First-principles data

HSE06 predicts that C14H24LiP in P-1 has a calculated band gap of 5.3 eV.